Ir(100) with adsorbed CH₂CHCHCH₂
functional: rev-vdW-DF2
nearest surface Ir distance from adsorbate C: 2.13 Å
maximum C-C bond length within the adsorbate: 1.47 Å